Simulation summary

PET-OMat-S (machine-learned potential) run on tetragonal NbCoAl2 intermetallic [P4/mmm] (remark: without LO-TO splitting) finished: maximum zone-center phonon frequency (no LO-TO splitting) = 380 1/cm
MACE-MPA-0 (machine-learned potential) run on trigonal CdHgSSe [P3m1], -1% biaxial strain in the (0001) plane (remark: without LO-TO splitting) finished: maximum zone-center phonon frequency (no LO-TO splitting) = 227 1/cm